r²SCAN+rVV10 run on monoclinic P21/c ZrO2 with 3.12% cation-site Sr doping and 1.56% of O sites vacant for charge compensation, polar-phase (111) in-plane lattice, ε_∥ = +2%, this phase in its lowest-energy epitaxial orientation, single quasirandom Zr31SrO63 supercell finished: mean BEC of Sr = 2.70 e, mean BEC of Zr = 5.29 e, mean BEC of O = -2.65 e